Calculated properties

[r2SCAN+D3(BJ)] NbMo₂Si₆ (C222), neutral Nb-on-Mo antisite defect, pure-element reservoirs, 36-atom supercell: formation energy = -0.25 eV
[HSE06] Au9AgIn2 (P4/mmm), neutral Au vacancy (site 4 of 4), 24-atom cell, from the pure elements (remark: doubtful: it includes the strain energy of another functional's geometry): formation energy = 0.48 eV